Simulation summary

LDA run on (100)-oriented tetragonal MoCs₂OF₅ surface (I4mm), 12.9 Å slab finished: electron affinity = 3.5 eV
HSE run on CaMgAu2, (10-10) film, about 9 Å thick (on the ordered crystal's own axes), with Zn for the outermost Au finished: average DOS within approximately ±0.2 eV of the Fermi level = 0.488 states/eV per atom
HSE run on KNaZnO2 (C2/c), Se substituting for O, 12.5% Se finished: computed largest eigenvalue gap in the neighborhood of the Fermi level = 2.921 eV, computed energy separation between the highest filled and lowest empty states = 2.921 eV
r²SCAN run on monoclinic WTa₄C₂N₃ (Cm), neutral antisite carbon on the nitrogen sublattice (C(N)) (site 1 of 3), pure-element reservoirs, 30-atom supercell finished: E_form = 2.1 eV
r²SCAN+rVV10 run on (101̄0)-oriented hexagonal SnCo₃Ta₂ surface (P6₃/mmc), 4.3 Å slab finished: WF = 4.2 eV
GGA-PBEsol run on monoclinic Mg₃CaGe₈O₂₀ (Pm) finished: effective mass of electrons = 0.30 m0
GGA-PBEsol run on Ba2SrSb2 (P-3m1), Sn substituting for Sb, 1 in 12 finished: substitution energy = 1.4 eV
HSE06+D3(BJ) run on monoclinic ordered BiAsSe₂Te₀.₇₅S₀.₂₅ (Pm) finished: computed band gap = 0.7 eV
GGA-PBEsol run on tetragonal Mn₂NbZr (P4/mmm) finished: E_form = -0.1 eV per atom
AM05 run on (010)-oriented orthorhombic ordered Mg₀.₅Hg₀.₅S surface (Pna2₁), 4.1 Å slab finished: electron affinity = 3.4 eV
GAM run on AcGaF6 (R-3m), (11-20) surface, 7.1 Å film (remark: doubtful: it includes the strain energy of another functional's geometry) finished: E_surf = 0.2 J m⁻²
LDA run on CaSc2Pt3 (P4/mmm), Ag substituting for Pt (14-fold site), 1 in 12 finished: average DOS within approximately ±0.4 eV of the Fermi level = 0.539 states/eV per atom
r²SCAN run on tetragonal Zn₈Ir₄Ca (I4/mmm) finished: lattice parameter a = 8.545 Å, c-axis lattice parameter = 5.577 Å
HSE run on (100)-oriented orthorhombic CrV₅ surface (Cmmm), 8.3 Å slab finished: computed band gap = 0.0 eV
PET-OMat-S (machine-learned potential) run on tetragonal Cu₄AgCo (P4mm), neutral vacancy on the cobalt sublattice (V(Co)), pure-element reservoirs, 54-atom supercell finished: E_form = 0.8 eV
GGA-PBEsol run on NaCoF3 (Cmcm), (110) surface, 8.5 Å film (remark: doubtful: the cell isn't fully relaxed) finished: magnetic moment = 0.6 μB/atom